Simulation summary

formula, space group, observed, method, compression modulus [GPa]
LaNbO6SrV, "Pc, monoclinic", -, r2SCAN+U, 155
SeTe3, "P3_121, trigonal", -, r2SCAN+rVV10, 22
PbS2Sn, "Pmc2_1, orthorhombic", -, r2SCAN+rVV10, 37
BePtS2, "P4_2/mmc, tetragonal", -, r²SCAN, 116
Ba2InO6V, "P4mm, tetragonal", -, r2SCAN+rVV10, 138
AsHgKNaSbSr, "Pmc2_1, orthorhombic", -, r2SCAN+rVV10, 31
Pd4Si, "Cmmm, orthorhombic", Pd4Si (amorphous): bulk modulus = 180 GPa, r²SCAN, 176
CdGe3In6Mg2P12, "I-42m, tetragonal", -, r²SCAN, 70
As2O8Sr3, "R-3m, rhombohedral", -, r²SCAN, 92
Eu2Ag7Zn2In8, C2/m, -, r²SCAN, 68
Hf3N6NbTi2, "C2/m, monoclinic", -, r²SCAN, 281
Ga4SeY3, "R-3m, rhombohedral", -, r²SCAN, 80
Ca5Sm2Rh, P21/m, -, GGA-PBEsol, 22
ordered CdTe0.25Se0.75, "Pmm2, orthorhombic", -, r2SCAN+rVV10, 51
Mn2O6Pd, "Pnma, orthorhombic", -, r2SCAN+U, 118
AlO4RhZn, "Imma, orthorhombic", -, r²SCAN, 205